Calculated properties

DFT-LDA run on HfTiAg10 (I4/mmm, tetragonal) (remark: doubtful: it includes the strain energy of another functional's geometry) finished: energy of mixing from HfAg5 and TiAg5 in the P4/mmm structure = -2.807 meV/atom